DFT results

1. hexagonal CoCuSn$_{3}$ [P6$_{3}$mc]: MS-PBEl (remark: doubtful: it includes the strain energy of another functional's geometry) mixing energy relative to Cu$_{2}$Sn$_{3}$ and Co$_{2}$Sn$_{3}$ in the P63/mmc structure -27.26 meV atom⁻¹